First-principles data

defect complex V_O + 2 H near the heterointerface of an amorphous HfO2 film on amorphous InGaZn4O7, at a depth of 0.6 Å in amorphous InGaZn4O7 from interface 1 by DFT-HSE06 (remark: one site in one model; the glass itself may hold the carrier; the passivant doesn't stay bonded at the defect; a nearby site is lower; a lower state of another sort isn't counted; this method missed its lab check) => transition level above valence band of amorphous InGaZn4O7 (+4/+2) 2.19 eV
extra O atom at an interstitial site near the amorphous Al2O3/amorphous InGaZn4O7 interface, in a-Al2O3, 1.4 Å from interface 2, bonded to 2 Al + 1 In for q = +1 and 2 Al + 1 In for q = -2 by HISS (remark: one site in one model; the defect moves or rebonds away from this site; the same calculation in HSE06 missed its lab check) => transition level above valence band of amorphous InGaZn4O7 (+1/0) 1.30 eV